Task: estimate the DD-r2SCANH with spin-orbit coupling result for Sr2PbTeO6 in C2/m.
Answer: excess of the least direct gap over the band gap by DD-r2SCANH 0.73 eV

Q: What does DD-r2SCANH with spin-orbit coupling give for LiLaS2 in P3m1?
A: The excess of the least direct gap over the band gap by DD-r2SCANH is 0.26 eV.

Q: What does DD-r2SCANH with spin-orbit coupling give for KNaCd3O4 in Cm?
A: The excess of the least direct gap over the band gap by DD-r2SCANH is 0.00 eV.

Q: What does DD-r2SCANH with spin-orbit coupling give for K2PdBr2F2 in Cmmm?
A: The excess of the least direct gap over the band gap by DD-r2SCANH is 0.00 eV.

Q: What does DD-r2SCANH with spin-orbit coupling give for Rb2LiAlF6 in Fm-3m?
A: The excess of the least direct gap over the band gap by DD-r2SCANH is 0.00 eV.

Q: What does DD-r2SCANH give for beryllium carbonate in P4_122?
A: The excess of the least direct gap over the band gap by DD-r2SCANH is 0.31 eV.

Task: estimate the DD-r2SCANH with spin-orbit coupling result for RbScS2 in R-3m.
Answer: excess of the least direct gap over the band gap by DD-r2SCANH 0.94 eV

Task: estimate the DD-r2SCANH result for wurtzite boron nitride.
Answer: excess of the least direct gap over the band gap by DD-r2SCANH 3.50 eV

Q: What does DD-r2SCANH with spin-orbit coupling give for Cs3ZnBr5 in I4/mcm?
A: The excess of the least direct gap over the band gap by DD-r2SCANH is 0.00 eV.

Q: What does DD-r2SCANH with spin-orbit coupling give for CaAu2F12 in P-4m2?
A: The excess of the least direct gap over the band gap by DD-r2SCANH is 0.10 eV.

Q: What does DD-r2SCANH with spin-orbit coupling give for Cs2CaCl4 in Pbam?
A: The excess of the least direct gap over the band gap by DD-r2SCANH is 0.00 eV.

Q: What does DD-r2SCANH with spin-orbit coupling give for cesium cadmium bromide in Imma?
A: The excess of the least direct gap over the band gap by DD-r2SCANH is 0.00 eV.

Q: What does DD-r2SCANH with spin-orbit coupling give for K4SnSb2F14 in P-1?
A: The excess of the least direct gap over the band gap by DD-r2SCANH is 0.00 eV.

Q: What does DD-r2SCANH with spin-orbit coupling give for BaSbO3 in Fm-3m?
A: The excess of the least direct gap over the band gap by DD-r2SCANH is 1.21 eV.

Task: estimate the DD-r2SCANH with spin-orbit coupling result for thallium dilead pentabromide in I4/mcm.
Answer: excess of the least direct gap over the band gap by DD-r2SCANH 0.14 eV

Q: What does DD-r2SCANH with spin-orbit coupling give for Cs2CuRhBr6 in Fm-3m?
A: The excess of the least direct gap over the band gap by DD-r2SCANH is 0.31 eV.

Task: estimate the DD-r2SCANH with spin-orbit coupling result for tetragonal CsAuCl3 perovskite.
Answer: excess of the least direct gap over the band gap by DD-r2SCANH 0.04 eV

Task: estimate the DD-r2SCANH with spin-orbit coupling result for Cs2NaP7 in P1.
Answer: excess of the least direct gap over the band gap by DD-r2SCANH 0.05 eV

Q: What does DD-r2SCANH with spin-orbit coupling give for TlGa2ClF6 in Cm?
A: The excess of the least direct gap over the band gap by DD-r2SCANH is 0.00 eV.

Task: estimate the DD-r2SCANH with spin-orbit coupling result for RbTaB2O6 in Pmn21.
Answer: excess of the least direct gap over the band gap by DD-r2SCANH 0.33 eV

Task: estimate the DD-r2SCANH with spin-orbit coupling result for Li2LuScO4 in P2/c.
Answer: excess of the least direct gap over the band gap by DD-r2SCANH 0.00 eV

Task: estimate the DD-r2SCANH with spin-orbit coupling result for mercuric sulfate in C2/c.
Answer: excess of the least direct gap over the band gap by DD-r2SCANH 0.02 eV

Task: estimate the DD-r2SCANH with spin-orbit coupling result for LaCuS2 in P21/c.
Answer: excess of the least direct gap over the band gap by DD-r2SCANH 0.00 eV

Q: What does DD-r2SCANH with spin-orbit coupling give for SrScF5 in C2/c?
A: The excess of the least direct gap over the band gap by DD-r2SCANH is 0.00 eV.